* Ni3Pt in R-3m, spins ferromagnetic: DFT (PBEsol) DOS near EF (about ±0.4 eV) 1.484 states/eV per atom, spin polarization P close to the Fermi level -62.39 %, maximum site-projected spin moment 0.726 μ_B
* MnMo in P4/mmm: DFT (PBE) DOS near EF (about ±0.4 eV) 1.284 states/eV per atom, maximum site-projected spin moment 0.983 μ_B
* V3TiO8 in P2/m, +0.5% biaxial strain in the (001) plane: DFT (r2SCAN) DOS near EF (about ±0.4 eV) 0.407 states/eV per atom, spin polarization P close to the Fermi level 99.71 %, maximum site-projected spin moment 1.309 μ_B, strain energy 0.466 meV per atom, mean in-plane stress (negative in compression) 1.677 GPa
* Co6TiGe6 in P6/mmm, +2% biaxial strain in the (11-20) plane: DFT (LDA) DOS near EF (about ±0.4 eV) 0.880 states/eV per atom
* CoCuTe4 in P21/c: DFT (PBEsol) DOS near EF (about ±0.4 eV) 0.422 states/eV per atom
* InB6As7 in Fmm2: r2SCAN+D3(BJ) DOS near EF (about ±0.4 eV) 0.074 states/eV per atom
* ordered Ta0.5Nb0.5N in Cm, +2.4% uniaxial strain along [001]: DFT (LDA) DOS near EF (about ±0.4 eV) 0.133 states/eV per atom, applied uniaxial stress (σ > 0 for tension) 10.40 GPa
* NiCo7Fe8 in P4/mmm, -1% biaxial strain in the (001) plane: r2SCAN+rVV10 DOS near EF (about ±0.4 eV) 0.495 states/eV per atom, spin polarization P close to the Fermi level -53.73 %, maximum site-projected spin moment 3.048 μ_B
* Sb8Se3Te in P3m1, -3.6% biaxial strain in the (0001) plane, other dimensions held: DFT (PBEsol) (remark: doubtful) DOS near EF (about ±0.4 eV) 0.399 states/eV per atom
* NbVO4 in Cmmm, no spin: DFT (r2SCAN) DOS near EF (about ±0.4 eV) 0.758 states/eV per atom
* Ga3InSb2N6 in P3m1: DFT (LDA) DOS near EF (about ±0.4 eV) 0.169 states/eV per atom
* Ti2WTaN4 in P3m1, +2.4% uniaxial strain along [0001], other dimensions held: DFT (PBEsol) DOS near EF (about ±0.4 eV) 0.409 states/eV per atom, strain energy 11.99 meV per atom, applied uniaxial stress (σ > 0 for tension) 16.53 GPa
* WTa2C3 in C2/m, +2.4% uniaxial strain along [010]: DFT (PBEsol) DOS near EF (about ±0.4 eV) 0.367 states/eV per atom, applied uniaxial stress (σ > 0 for tension) 11.05 GPa
* Hf5ZrN6 in P-62m, +2.25% uniaxial strain along [0001], other dimensions held: DFT (PBE) DOS near EF (about ±0.4 eV) 0.292 states/eV per atom, strain energy 9.560 meV per atom, applied uniaxial stress (σ > 0 for tension) 11.26 GPa
* Sn3Ag5Au4 in P3m1: PW91 DOS near EF (about ±0.4 eV) 0.233 states/eV per atom
* MnP-type PdGe in Pnma: PW91 DOS near EF (about ±0.4 eV) 0.288 states/eV per atom